Calculated properties

* GaAl3P4 (P-43m), Mn on Al's site, an ordered alloy: DFT-HSE06 distance between Mn and its nearest neighbor P in the +1 charge state 2.38 angstrom, manganese displacement from the lattice site in the +1 charge state 0.03 angstrom, distance between Mn and its nearest neighbor P in the 0 charge state 2.41 angstrom, manganese displacement from the lattice site in the 0 charge state 0.00 angstrom, distance between Mn and its nearest neighbor P in the -1 charge state 2.44 angstrom, manganese displacement from the lattice site in the -1 charge state 0.00 angstrom